Calculated properties

Q: What does r2SCAN give for Sc2AsSe [P63/mmc, no. 194]?
A: The density is 4.907 g/cm³, the mean distance to the nearest neighbour is 2.709 Å, the lattice constant a is 3.843 Å, the lattice constant c is 12.90 Å and the mean distance from the Se site to its 6 nearest neighbours is 2.816 Å.